Calculated properties

r2SCAN gives an O atom (bonded to 2 In and 2 Zn; 2.58 Å from the defect) at interstitial H (charge -1; as H on metal; nearest metals Zn at 1.6 Å, Zn at 1.9 Å, In at 2.5 Å, Zn at 2.7 Å and In at 2.8 Å) in amorphous InGaZnO4 quenched at 3 K/ps (remark: such values missed their lab check; a learned potential made the glass; usually not the lowest form at this charge; includes a lasting rearrangement of the glass) a nuclear quadrupole coupling constant C_Q of ¹⁷O of -2.16 MHz and an asymmetry ηQ of the quadrupole coupling tensor of 0.50.